Calculated properties

## Mg2Ir5SiB2 (P4/mbm), (110) slab, top layer a half layer of Si, then 2 Ir
r2SCAN results
surface energy: 2.0 J/m²

## AgPb4O4Cl (P4/n), (110) surface, ending in Pb over O, from the bulk band edges
r²SCAN+rVV10 results
ionization energy: 4.9 eV

## Ca2Hf7O16 (R-3), (01-12) slab, top layer O, then O and Hf
r2SCAN results
calculated gap at face: 3.99 eV

## SrCaO2 (I41/amd), Li on Ca's site, in the growth that favours it most
r²SCAN with HSE06 band edges results
formation energy with Fermi level at valence band top (charge +1): 1.48 eV
formation energy with Fermi level at valence band top (charge 0): 1.62 eV
formation energy with Fermi level at valence band top (charge -1): 2.49 eV

## GaN (gallium(III) nitride), Pd_i diffusion, neutral charge state
RPA+ on r²SCAN's orbitals results
remark: this method missed its lab check
migration barrier (within the (0 0 1) plane): 0.61 eV

## A-type lanthana, fluorine-for-oxygen substitution
HSE06 results
remark: a level of F_O(0) may be missing
metastable transition level above valence band (+1/0): 5.02 eV
metastable transition level below conduction band (+1/0): 0.29 eV
metastable transition level above valence band (0/-1): 5.02 eV
metastable transition level below conduction band (0/-1): 0.28 eV

## HgZn2Se3 (Cc), (33-1) slab, top layer Se, then HgZn2Se2, from the bulk band edges
HSE06 results
electron affinity: 4.6 eV

## Ta3N5 (Cmcm), interstitial Li, in equilibrium with the phases into which the crystal would decompose
r²SCAN with HSE06 band edges results
formation energy with Fermi level in mid gap: -0.21 eV

## Ca4Bi1.467As0.533O (I4/mmm), random solid solution
r²SCAN+rVV10 results
formation energy: -1.8 eV per atom

## cubic gadolinia
r2SCAN results
magnetic moment: 0.0 μB per atom

## CaSnO3 (Pnma), O vacancy, site 8d at 0.2 0.55 0.7
r²SCAN with HSE06 band edges results
unpaired electrons (charge +2): 0.00
unpaired electrons (charge +1): 1
unpaired electrons (charge 0): 0.00

## Na5Hf2F13 (C2/m), magnesium-for-sodium substitution, site 4i at 0.16 0 0.43
r²SCAN with HSE06 band edges results
remark: further charges may be stable
unpaired electrons (charge +1): 0.00
unpaired electrons (charge 0): 1